{"formula": "hydroxylated α-cristobalite SiO2(101) (single silanols, 4.9 OH/nm²)", "case": "O atom (in C2CoNO3; bonded to N; accepting an H bond from O) of the adsorbed product of the step Co(CO)3(NO) → Co(CO)2(NO)* + CO, surface coverage 0.61 nm⁻²", "xc": "HSE06 ΔSCF on r2SCAN+rVV10 geometries", "remark": "its lab check passed, but had no case like this; the product may have lower forms", "O 1s core-level binding energy (CLBE, from the surface's pre-adsorption vacuum level, aligned to one measured peak) [eV]": 538.66, "O 1s core-level shift with respect to the substrate line [eV]": 0.71}
{"formula": "monoclinic HfO2(010) between Pt(111) electrodes", "case": "O atom (bonded to 3 Hf at 2.02 to 2.22 Å; 2.6 Å from the defect's centre; 3.7 Å into the monoclinic HfO2(010) from the electrode's outer plane) at interstitial O (1.9 Å into the monoclinic HfO2(010) from the electrode's outer plane) in a stack", "xc": "LAK ΔSCF on r2SCAN geometries", "remark": "atoms' shifts narrowly missed their lab check; one small model of the interface; the oxide's binding energies are probably too high", "O 1s XPS peak position in binding energy (EF = 0, calibrated to one measured peak) [eV]": 529.62}
{"formula": "clean m-HfO2(-111)", "case": "surface O atom (bonded to 3 Hf, and to Ti of the adsorbate; 1.1 Å below the adsorbate-free surface's top heavy atom) beside the adsorbed product of the step Ti(OiPr)4 → Ti(OiPr)3* + OiPr*, surface coverage 0.76 nm⁻²", "xc": "r2SCAN ΔSCF on r2SCAN+rVV10 geometries", "remark": "its lab check passed, but had no case like this; the product may have lower forms", "O 1s core-level binding energy (CLBE, from the surface's pre-adsorption vacuum level, aligned to one measured peak) [eV]": 535.49, "O 1s core-level shift with respect to the substrate line [eV]": 0.01, "initial-state part of BE(O 1s) − BE(substrate O 1s) [eV]": -0.03, "screening component of the substrate-referenced oxygen 1s binding-energy shift [eV]": 0.04}
{"formula": "Si(100)-(2×1), with one OH and one H on each dimer, and every OH on the same side of the row", "case": "surface O atom (bonded to Si, and to Si of the adsorbate; level with the adsorbate-free surface's top heavy atom) beside the adsorbed product of the step O-H* + SiH2(NEt2)2 → O-SiH2(NEt2)* + HNEt2, coverage 0.85 per nm²", "xc": "PBEsol ΔSCF on r2SCAN+rVV10 geometries", "remark": "its lab check passed, but had no case like this; the surface is metastable, as it has a lower form; the product may have lower forms", "O 1s core-level binding energy (CLBE, from the surface's pre-adsorption vacuum level, aligned to one measured peak) [eV]": 536.20}
{"formula": "Si0.5Ge0.5(100)-(2×1) with the dangling bond of every dimer atom saturated by one Cl", "case": "O atom (in Cl2MoO2; bonded to Mo, and to Si of the surface) of reacted MoO2Cl2 (turned into Cl3MoO2 (with Cl from the slab, on Si)), surface coverage 0.82 nm⁻²", "xc": "PBEsol ΔSCF on r2SCAN+rVV10 geometries", "remark": "its lab check passed, but had no case like this; one random arrangement of the alloy; other products may be lower; less sure, as electrons probably drifted into a level that the hole pulls down", "O 1s core-level binding energy (CLBE, from the surface's pre-adsorption vacuum level, aligned to one measured peak) [eV]": 536.73}
{"formula": "Ru(0001), with a full layer of H in fcc hollows", "case": "O atom (bonded to S) of intact adsorbed SO2, coverage 0.99 per nm²", "xc": "r2SCAN ΔSCF on r2SCAN+rVV10 geometries", "remark": "a bond of the surface opens", "O 1s core-level binding energy (CLBE, Fermi-level reference, aligned to one measured peak) [eV]": 530.02}
{"formula": "hydroxylated bixbyite Y2O3(111), with 3.1 bridging OH per nm²", "case": "O atom (in C2H5O; bonded to C, and to Y of the surface; accepting 2 H bonds from O) of reacted EtOH (split into C2H5O (on Y) and H (on O)), coverage 0.52 per nm²", "xc": "PBEsol ΔSCF on r2SCAN+rVV10 geometries", "remark": "its lab check passed, but had no case like this; other products may be lower", "O 1s core-level binding energy (CLBE, from the surface's pre-adsorption vacuum level, aligned to one measured peak) [eV]": 534.30, "O 1s core-level shift with respect to the substrate line [eV]": 1.15}
{"formula": "Mo(110), with half a layer of O in threefold hollows (2×1)", "case": "surface O atom (bonded to 3 Mo, and to Si of the adsorbate; 0.2 Å above the adsorbate-free surface's top heavy atom) beside reacted SiH2(NEt2)2 (split into C8H21N2Si (on O) and H (on Mo)), coverage 0.55 per nm²", "xc": "r2SCAN ΔSCF on r2SCAN+rVV10 geometries", "remark": "its lab check passed, but had no case like this; other products may be lower", "O 1s core-level binding energy (CLBE, Fermi-level reference, aligned to one measured peak) [eV]": 531.32}
{"formula": "amorphous SiO2 layer between (0001)-oriented ruthenium electrodes with an additional 1.1 oxygen atoms per square nanometre", "case": "added O atom (bonded to 4 Ru at 1.91 to 1.93 Å; 3.5 Å into the electrode from the electrode's outer plane) at interstitial O (3.5 Å into the electrode from the electrode's outer plane) in a stack", "xc": "r2SCAN ΔSCF", "remark": "atoms' shifts narrowly missed their lab check; one small model of the interface", "O 1s XPS peak position in binding energy (EF = 0, calibrated to one measured peak) [eV]": 531.67}
{"formula": "hydroxylated monoclinic ZrO2(-111) surface (4.5 bridging OH/nm²)", "case": "surface O atom (bonded to Zr, and to Hf of the adsorbate; 0.6 Å above the adsorbate-free surface's top heavy atom) beside the adsorbed product of the step O-H* + O-Hf(NMe2)3* → (O)2Hf(NMe2)2* + HNMe2 (earlier: Hf(NMe2)4 binds at O-H and loses NMe2 as HNMe2), surface coverage 0.75 nm⁻²", "xc": "PBEsol ΔSCF on r2SCAN+rVV10 geometries", "remark": "its lab check passed, but had no case like this; the product may have lower forms", "O 1s core-level binding energy (CLBE, from the surface's pre-adsorption vacuum level, aligned to one measured peak) [eV]": 533.78, "O 1s core-level shift with respect to the substrate line [eV]": -1.05}
{"formula": "bare anatase-phase TiO2 (101) substrate", "case": "surface O atom (bonded to 3 Ti, and to Ta of the adsorbate; 0.5 Å below the adsorbate-free surface's top heavy atom) beside the adsorbed product of the step Ta(NMe2)5 → Ta(NMe2)4* + NMe2*, surface coverage 0.86 nm⁻²", "xc": "r2SCAN ΔSCF on r2SCAN+rVV10 geometries", "remark": "its lab check passed, but had no case like this; the product may have lower forms", "O 1s core-level binding energy (CLBE, from the surface's pre-adsorption vacuum level, aligned to one measured peak) [eV]": 535.88, "O 1s core-level shift with respect to the substrate line [eV]": 0.29, "initial-state part of BE(O 1s) − BE(substrate O 1s) [eV]": 0.24, "screening component of the substrate-referenced oxygen 1s binding-energy shift [eV]": 0.05}
{"formula": "wurtzite ZnO(10-10) hydroxylated to 3.0 terminal and 3.0 bridging OH plus 3.0 adsorbed H2O per nm²", "case": "surface O atom (bonded to H and Zn, and to Al of the adsorbate; 0.2 Å above the adsorbate-free surface's top heavy atom) beside the adsorbed product of the step O-H* + AlMe2(OiPr) → O-AlMe(OiPr)* + CH4, surface coverage 0.75 nm⁻²", "xc": "r2SCAN ΔSCF on r2SCAN+rVV10 geometries", "remark": "its lab check passed, but had no case like this; the product may have lower forms", "O 1s core-level binding energy (CLBE, from the surface's pre-adsorption vacuum level, aligned to one measured peak) [eV]": 537.31, "O 1s core-level shift with respect to the substrate line [eV]": 2.36, "initial-state part of BE(O 1s) − BE(substrate O 1s) [eV]": 0.58, "screening component of the substrate-referenced oxygen 1s binding-energy shift [eV]": 1.78}